[PBEsol on HSE06 geometries] C [Fd-3m], W on C's site, charge +1, spin 1/2, about D2d symmetry, nucleus: C with 4 C at 1.52 to 1.54 Å, 5.06 Å from the atom with the most spin, mean of 8 alike: ¹³C Fermi contact term a = 1.75 MHz, dipolar ¹³C hyperfine coupling constant T (A∥ = a_iso + 2T) = 0.18 MHz, net spin within the atom's Voronoi cell = 0.001 electrons